Calculated properties

With r2SCAN, static, by perturbation theory, we obtain for MgHgSe2 (space group I-42d) a powder average of the second-order non-linear coefficient d at zero frequency of 34.78 pm/V and a maximum static SHG coefficient for parallel polarizations of 47.51 pm/V. With r2SCAN, static, by perturbation theory, we obtain for CaB2C6 (space group Amm2) a powder average of the second-order non-linear coefficient d at zero frequency of 392.25 pm/V and a maximum static SHG coefficient for parallel polarizations of 616.63 pm/V. Calculations on Ag2MgSiTe4 (space group I-4) with r2SCAN, static, by perturbation theory yield a powder average of the second-order non-linear coefficient d at zero frequency of 57.684 pm/V and a maximum static SHG coefficient for parallel polarizations of 78.81 pm/V.